[PBE0@PBE] GeSi₂N₄ (Pm): calculated smallest direct gap = 6.130 eV
[RPBE] B1 carborundum (remark: doubtful: it includes the strain energy of another functional's geometry): energy relative to the P63mc structure = 753.2 meV/atom
[TPSS] Mg₄ZrN₄ (P4̄3m), under biaxial strain of +0.5% in the (001) plane: hole mass (harmonic mean over directions) = 1.226 m_e
[GGA-PBE] MoOS (F4̄3m), strained +3.6% in shear between [001] and [110]: lowest optical phonon at the zone centre (negative if imaginary) = 229.3 cm⁻¹